Within DFT-LDA, Cs3KSe6 in Cm is found to have an E_mix (ref. Cs2Se3 and K2Se3, both Cmc21) of 14.87 meV/atom and a directionally averaged hole effective mass (harmonic mean) of 1.916 m_e.